Calculations on La4 Sb1 Sn1 Te2 (P2/m, no. 10) with HSE yield a lowest zone-center optical phonon frequency (negative if imaginary) of 58.49 cm^-1.
With PET-MAD-S 1.6 (machine-learned potential), we obtain for InGa3Al4As8 (C2) (at 3 GPa) a volume of 22.6 Å³/atom.
Calculations on O3 Pb1 Ru1 (P6_3/mmc, no. 194) (constrained to the BaRuO3 lattice) with r²SCAN yield a density of electronic states g(E) within roughly 0.4 eV on either side of the Fermi level of 0.288 states/eV per atom, a spin polarisation of the electronic states near the Fermi level of -74.93 % and a max. atomic spin moment m_s of 1.428 μB.
With HSE, we obtain for Ag4 Au3 (I4/mmm, no. 139) a density of electronic states g(E) within roughly 0.2 eV on either side of the Fermi level of 0.233 states/eV per atom.
With LDA, we obtain for Cl4 H2 Sn2 (P2_1/c, no. 14) an electron effective mass m* of 1.58 m0.
With GGA-PBEsol, we obtain for Al1 Cr7 Fe1 Ta3 (P3m1, no. 156) a volume of 13.0 Å³/atom.
With vdW-DF, we obtain for Co8 Ti1 W3 (P3m1, no. 156) (remark: doubtful: it includes the strain energy of another functional's geometry) a formation enthalpy of 0.03 eV/atom.
With B1WC, we obtain for carbon dioxide (P4_2/mnm, no. 136) (starting from the P41212 structure) a calculated VBM–CBM gap of 8.32 eV.